Calculations on orthorhombic NpCuCsS3 [No. 63] with r2SCAN+rVV10 yield a n(Cs 5p) per atom summed over filled states of 6.0, a centroid of the occupied Cs 5p PDOS (E_VBM = 0) of -8.22 eV, a n(Cu 3d) per atom summed over filled states of 9.7, a centroid of the occupied Cu 3d PDOS (E_VBM = 0) of -1.98 eV, a n(Np 6d) per atom summed over filled states of 2.4 and a n(Np 5f) per atom summed over filled states of 4.0.
Calculations on monoclinic NiPS [No. 14] with r2SCAN yield a n(Ni 3d) per atom summed over filled states of 8.7, a centre of gravity of the occupied Ni 3d states with respect to the Fermi energy of -2.85 eV, a n(P 3p) per atom summed over filled states of 3.3, a centre of gravity of the occupied P 3p states with respect to the Fermi energy of -4.66 eV, a n(S 3p) per atom summed over filled states of 4.5 and a centre of gravity of the occupied S 3p states with respect to the Fermi energy of -4.73 eV.
With r2SCAN, we obtain for monoclinic InPtSr4 [No. 15] a n(Pt 5d) per atom summed over filled states of 9.6, a centre of gravity of the occupied Pt 5d states with respect to the Fermi energy of -3.05 eV, a n(In 5s) per atom summed over filled states of 1.7, a centre of gravity of the occupied In 5s states with respect to the Fermi energy of -5.18 eV, a n(In 5p) per atom summed over filled states of 3.5 and a centre of gravity of the occupied In 5p states with respect to the Fermi energy of -1.01 eV.
With r2SCAN, we obtain for monoclinic MoAs4 [No. 15] a n(Mo 4d) per atom summed over filled states of 5.6, a centre of gravity of the occupied Mo 4d states with respect to the Fermi energy of -2.64 eV, a n(As 4s) per atom summed over filled states of 1.6, a centre of gravity of the occupied As 4s states with respect to the Fermi energy of -11.95 eV, a n(As 4p) per atom summed over filled states of 3.3 and a centre of gravity of the occupied As 4p states with respect to the Fermi energy of -4.47 eV.
Calculations on tetragonal Ru2MgLaGe2 [No. 99] with r2SCAN yield a n(Ge 4s) per atom summed over filled states of 1.4, a centre of gravity of the occupied Ge 4s states with respect to the Fermi energy of -9.25 eV, a n(Ge 4p) per atom summed over filled states of 2.9 and a centre of gravity of the occupied Ge 4p states with respect to the Fermi energy of -3.39 eV.
With r2SCAN, we obtain for Ca2In3Ga [P3m1] a n(Ga 4p) per atom summed over filled states of 2.6 and a centre of gravity of the occupied Ga 4p states with respect to the Fermi energy of -2.76 eV.
Calculations on Mg6PtAu [R-3m] with r2SCAN yield a n(Pt 5d) per atom summed over filled states of 9.5, a centre of gravity of the occupied Pt 5d states with respect to the Fermi energy of -3.35 eV, a n(Au 5d) per atom summed over filled states of 9.8 and a centre of gravity of the occupied Au 5d states with respect to the Fermi energy of -5.21 eV.
Calculations on cubic SnPdNi2 [No. 225] with r2SCAN yield a n(Sn 5p) per atom summed over filled states of 3.0 and a centre of gravity of the occupied Sn 5p states with respect to the Fermi energy of -4.23 eV.
With r2SCAN+U, we obtain for monoclinic Fe3Mn5Ca2Sr6O24 [No. 3] a n(Mn 3d) per atom summed over filled states of 4.8, a centre of gravity of the occupied Mn 3d states with respect to the Fermi energy of -4.25 eV, a n(Fe 3d) per atom summed over filled states of 5.6, a centre of gravity of the occupied Fe 3d states with respect to the Fermi energy of -5.89 eV, a n(O 2p) per atom summed over filled states of 5.1 and a centre of gravity of the occupied O 2p states with respect to the Fermi energy of -2.54 eV.
Calculations on orthorhombic Sn2IrNiCa2 [No. 72] with r2SCAN yield a n(Sn 5p) per atom summed over filled states of 3.4 and a centre of gravity of the occupied Sn 5p states with respect to the Fermi energy of -2.81 eV.
Calculations on orthorhombic In2Ag10Ca [No. 69] with r2SCAN yield a n(Ag 4d) per atom summed over filled states of 9.9, a centre of gravity of the occupied Ag 4d states with respect to the Fermi energy of -4.90 eV, a n(In 5s) per atom summed over filled states of 1.2, a centre of gravity of the occupied In 5s states with respect to the Fermi energy of -6.29 eV, a n(In 5p) per atom summed over filled states of 2.7 and a centre of gravity of the occupied In 5p states with respect to the Fermi energy of -3.41 eV.
Calculations on monoclinic Ga2Zn4Ag5 [No. 12] with r2SCAN yield a n(Ag 4d) per atom summed over filled states of 9.8, a centre of gravity of the occupied Ag 4d states with respect to the Fermi energy of -5.48 eV, a n(Zn 3d) per atom summed over filled states of 10, a centre of gravity of the occupied Zn 3d states with respect to the Fermi energy of -7.93 eV, a n(Ga 4s) per atom summed over filled states of 1.5 and a centre of gravity of the occupied Ga 4s states with respect to the Fermi energy of -6.57 eV.
Calculations on triclinic ordered K0.5Li0.5NpBr4 [No. 2] with r2SCAN+U yield a n(K 3p) per atom summed over filled states of 6.0, a centroid of the occupied K 3p PDOS (E_VBM = 0) of -12.84 eV, a n(Np 6d) per atom summed over filled states of 1.7, a n(Np 5f) per atom summed over filled states of 4.2, a centroid of the occupied Np 5f PDOS (E_VBM = 0) of -0.51 eV and a n(Br 4p) per atom summed over filled states of 5.4.
Calculations on triclinic C7H17Cl2F3N2O4Pt [No. 2] with r2SCAN+rVV10 yield a n(F 2p) per atom summed over filled states of 5.1 and a centroid of the occupied F 2p PDOS (E_VBM = 0) of -6.11 eV.
With r2SCAN, we obtain for Ce2Ni2In [P4/mbm] a n(In 5s) per atom summed over filled states of 1.1, a centre of gravity of the occupied In 5s states with respect to the Fermi energy of -5.67 eV, a n(In 5p) per atom summed over filled states of 2.0 and a centre of gravity of the occupied In 5p states with respect to the Fermi energy of -1.99 eV.
Calculations on orthorhombic FeTaB2 [No. 62] with r2SCAN yield a n(Ta 5d) per atom summed over filled states of 3.9, a centre of gravity of the occupied Ta 5d states with respect to the Fermi energy of -3.88 eV, a n(Fe 3d) per atom summed over filled states of 6.7, a centre of gravity of the occupied Fe 3d states with respect to the Fermi energy of -2.92 eV, a n(B 2p) per atom summed over filled states of 2.7 and a centre of gravity of the occupied B 2p states with respect to the Fermi energy of -5.16 eV.
Calculations on Cs4AuH2Cl [P2/m] with r2SCAN+rVV10 yield a n(Cl 3p) per atom summed over filled states of 5.8 and a centroid of the occupied Cl 3p PDOS (E_VBM = 0) of -2.58 eV.
Calculations on PaOSeI [R3m] with r2SCAN+rVV10 yield a n(Pa 6d) per atom summed over filled states of 2.0, a centroid of the occupied Pa 6d PDOS (E_VBM = 0) of -3.90 eV, a n(Pa 5f) per atom summed over filled states of 1.6, a centroid of the occupied Pa 5f PDOS (E_VBM = 0) of -2.34 eV, a n(O 2p) per atom summed over filled states of 4.5 and a centroid of the occupied O 2p PDOS (E_VBM = 0) of -4.80 eV.
Calculations on orthorhombic RhZnLi2F8 [No. 65] with r2SCAN yield a n(Zn 3d) per atom summed over filled states of 9.9, a centroid of the occupied Zn 3d PDOS (E_VBM = 0) of -3.62 eV, a n(Rh 4d) per atom summed over filled states of 6.6, a centroid of the occupied Rh 4d PDOS (E_VBM = 0) of -3.45 eV, a n(F 2p) per atom summed over filled states of 5.6 and a centroid of the occupied F 2p PDOS (E_VBM = 0) of -3.53 eV.
With r2SCAN+rVV10, we obtain for K2BaCaSb2 [Pmc21] a n(Sb 5p) per atom summed over filled states of 4.9 and a centroid of the occupied Sb 5p PDOS (E_VBM = 0) of -0.73 eV.
With r2SCAN, we obtain for orthorhombic PtRhRu [No. 44] a n(Ru 4d) per atom summed over filled states of 7.2, a centre of gravity of the occupied Ru 4d states with respect to the Fermi energy of -3.11 eV, a n(Rh 4d) per atom summed over filled states of 8.2, a centre of gravity of the occupied Rh 4d states with respect to the Fermi energy of -3.20 eV, a n(Pt 5d) per atom summed over filled states of 8.8 and a centre of gravity of the occupied Pt 5d states with respect to the Fermi energy of -4.22 eV.
With r2SCAN+rVV10, we obtain for C24H24Cl2CuN8O10 [P-1] a n(Cu 3d) per atom summed over filled states of 9.3, a centroid of the occupied Cu 3d PDOS (E_VBM = 0) of -1.99 eV, a n(C 2p) per atom summed over filled states of 2.7, a centroid of the occupied C 2p PDOS (E_VBM = 0) of -5.22 eV, a n(O 2p) per atom summed over filled states of 4.7 and a centroid of the occupied O 2p PDOS (E_VBM = 0) of -3.59 eV.
With r2SCAN+rVV10, we obtain for monoclinic C12H11Cl2MnN5O [No. 9] a n(N 2p) per atom summed over filled states of 3.3, a centroid of the occupied N 2p PDOS (E_VBM = 0) of -5.33 eV, a n(H 1s) per atom summed over filled states of 0.6, a centroid of the occupied H 1s PDOS (E_VBM = 0) of -6.55 eV, a n(Cl 3p) per atom summed over filled states of 5.7 and a centroid of the occupied Cl 3p PDOS (E_VBM = 0) of -2.43 eV.
Calculations on rhombohedral Cu3Ni [No. 166] with r2SCAN yield a n(Ni 3d) per atom summed over filled states of 8.9, a centre of gravity of the occupied Ni 3d states with respect to the Fermi energy of -1.73 eV, a n(Cu 3d) per atom summed over filled states of 9.8 and a centre of gravity of the occupied Cu 3d states with respect to the Fermi energy of -3.04 eV.
Calculations on monoclinic Al2La2Ge2C [No. 12] with r2SCAN yield a n(Ge 4p) per atom summed over filled states of 3.1, a centre of gravity of the occupied Ge 4p states with respect to the Fermi energy of -2.35 eV, a n(C 2p) per atom summed over filled states of 3.5 and a centre of gravity of the occupied C 2p states with respect to the Fermi energy of -2.65 eV.
With r2SCAN+rVV10, we obtain for monoclinic TlFrO [No. 12] a n(Tl 6s) per atom summed over filled states of 1.6, a centroid of the occupied Tl 6s PDOS (E_VBM = 0) of -4.27 eV, a n(Tl 6p) per atom summed over filled states of 1.1, a centroid of the occupied Tl 6p PDOS (E_VBM = 0) of -2.06 eV, a n(O 2p) per atom summed over filled states of 5.0 and a centroid of the occupied O 2p PDOS (E_VBM = 0) of -1.73 eV.
With r2SCAN+U+rVV10, we obtain for (NH4)2Ni(SO4)2·6H2O [P21/c] a n(N 2p) per atom summed over filled states of 4.2, a centroid of the occupied N 2p PDOS (E_VBM = 0) of -6.94 eV, a n(H 1s) per atom summed over filled states of 0.4, a centroid of the occupied H 1s PDOS (E_VBM = 0) of -7.15 eV, a n(Ni 3d) per atom summed over filled states of 8.2 and a centroid of the occupied Ni 3d PDOS (E_VBM = 0) of -1.68 eV.
With r2SCAN+rVV10, we obtain for cubic BiCs3Se3 [No. 198] a n(Cs 5p) per atom summed over filled states of 6.0, a centroid of the occupied Cs 5p PDOS (E_VBM = 0) of -7.83 eV, a n(Bi 6s) per atom summed over filled states of 1.8, a centroid of the occupied Bi 6s PDOS (E_VBM = 0) of -10.09 eV, a n(Bi 6p) per atom summed over filled states of 2.6 and a n(Se 4p) per atom summed over filled states of 5.0.
With r2SCAN, we obtain for LaCu4In8 [I4/mmm] a n(La 5d) per atom summed over filled states of 2.4, a centre of gravity of the occupied La 5d states with respect to the Fermi energy of -2.54 eV, a n(La 4f) per atom summed over filled states of 0.2, a centre of gravity of the occupied La 4f states with respect to the Fermi energy of -1.20 eV, a n(Cu 3d) per atom summed over filled states of 9.8 and a centre of gravity of the occupied Cu 3d states with respect to the Fermi energy of -3.40 eV.
Calculations on monoclinic NiBa2H4 [No. 15] with r2SCAN yield a n(Ba 5p) per atom summed over filled states of 6.0, a centroid of the occupied Ba 5p PDOS (E_VBM = 0) of -13.80 eV, a n(Ni 3d) per atom summed over filled states of 9.1, a centroid of the occupied Ni 3d PDOS (E_VBM = 0) of -1.10 eV, a n(H 1s) per atom summed over filled states of 1.5 and a centroid of the occupied H 1s PDOS (E_VBM = 0) of -4.16 eV.
With r2SCAN, we obtain for trigonal BaHfP2O8 [No. 147] a n(Ba 5p) per atom summed over filled states of 6.0, a centroid of the occupied Ba 5p PDOS (E_VBM = 0) of -10.23 eV, a n(Hf 5d) per atom summed over filled states of 1.7, a centroid of the occupied Hf 5d PDOS (E_VBM = 0) of -4.16 eV, a n(P 3p) per atom summed over filled states of 1.0 and a centroid of the occupied P 3p PDOS (E_VBM = 0) of -4.83 eV.
With r2SCAN, we obtain for hexagonal InZnMn4C2 [No. 187] a n(Mn 3d) per atom summed over filled states of 5.6, a centre of gravity of the occupied Mn 3d states with respect to the Fermi energy of -2.94 eV, a n(Zn 3d) per atom summed over filled states of 10, a centre of gravity of the occupied Zn 3d states with respect to the Fermi energy of -7.16 eV, a n(In 5s) per atom summed over filled states of 1.1 and a centre of gravity of the occupied In 5s states with respect to the Fermi energy of -6.55 eV.